Calculated properties

According to DFT-PBEsol, B2 S3 (P3_121, trigonal) has a B0 of 30 GPa.